First-principles data

Task: estimate the DFT (r2SCAN) result for Au at the Ti position (Au_Ti) (15-fold site) in Ti₅Ge₃ (P6₃/mcm) (1 in 20).
Answer: lattice constant a 7.547 Å, lattice constant c 5.222 Å, mean distance from the doped site to its 15 nearest neighbours 3.090 Å and change in volume per atom 0.240 %